First-principles data

Rb3NiO2(O2)2 (space group C2/c) was studied in r2SCAN+U, where its formation energy equals -1.07 eV/atom.
Within DFT (PBE), CaGe$_{2}$O$_{5}$ (space group No. 2) is found to have a theoretical band gap of 2.43 eV.
Sn$_{2}$Pt$_{2}$La (space group No. 129) was studied in DFT (PBE), where its density equals 10.96 g/cm³, its energy above competing phases equals 14 meV/atom, its cohesive energy equals 5.21 eV/atom and its states at Fermi level equals 0.62 per eV per atom.
NbNTe (space group No. 59) was studied in DFT (r2SCAN), where its volume equals 22.1 Å³/atom.
Within DFT (PBE), Li2Ni5Ga (space group I4/mmm) is found to have a largest atomic moment of 0.15 μB, a magnetisation of 0.07 T and a size of the spin polarisation at Fermi level of 5 %.
V$_{2}$RbS$_{2}$F (space group No. 123) was studied in r2SCAN+rVV10, where its magnetic moment equals 0.00 μB/atom.
Sr3Pd4Pt2Zn6 (space group I4/mmm) was studied in r2SCAN+rVV10, where its shear modulus equals 28 GPa and its Young's modulus equals 77 GPa.
Within DFT (PBE), Mn$_{2}$NaO$_{4}$ (space group No. 12) is found to have a formation energy of -1.70 eV/atom.